Calculated properties

Crystal, Space group, System, Functional, Remark, Result
delafossite CuScO2, R-3m, "neutral hydrogen interstitial, 28-atom supercell", DFT-HSE06, -, calculated gap between filled and empty levels 1.477 eV; net spin moment of the cell 1 μB; largest spin moment on one atom 0.217 μB
HfGe2N4, R3m, "neutral Hf vacancy (4-fold site), 28-atom cell", WC, "doubtful: the moment doesn't fit the electron count, so bands are partly filled on this k-mesh", calculated gap between filled and empty levels 0.000 eV
Hg1 P4, P21/c, "neutral phosphorus on the mercury site, 40-atom supercell", HSEsol, -, calculated gap between filled and empty levels 0.643 eV; net spin moment of the cell 1 μB; largest spin moment on one atom 0.229 μB
ordered Cd0.5Hg0.5Se, P-4m2, "neutral fluorine interstitial, 32-atom supercell", AM05, -, calculated gap between filled and empty levels 0.000 eV
Sn3Si2, Cm, "neutral Sn vacancy (site 3 of 6), 30-atom cell", DFT (LDA), -, calculated gap between filled and empty levels 0.000 eV
ordered Si0.875Ge0.125, Cm, "aluminum substitutional on silicon (site 5 of 7), x_Al = 14.3%", DFT (LDA), -, calculated gap between filled and empty levels 0.000 eV
As4 In7 Sb3, P1, "gallium substitutional on indium (site 2 of 4), sublattice concentration 1/14", DFT-r2SCAN, -, calculated gap between filled and empty levels 0.033 eV
ordered Sb2S1.5Te1.5, P1, -, PBE+D3(BJ), "doubtful: the k-points may have missed a band edge, or a crossing of bands", calculated gap between filled and empty levels 0.181 eV